Computed values

formula	symmetry	theory	remark	mixing enthalpy with respect to Pm Pt3Pd2Ni3Si4 and Pm Ir3Pd2Ni3Si4 [meV/atom]
IrPt2Pd2Ni3Si4	Pm	optB86b-vdW	doubtful: it includes the strain energy of another functional's geometry	-11.19